Computed values

SbSI (antimony sulfoiodide) (Pnma) | DFT (r2SCAN) | E_form: -0.35 eV per atom; vs experimental value: SbSI (phase not stated): formation enthalpy -25.4 kcal/mol (vapour pressure measurement)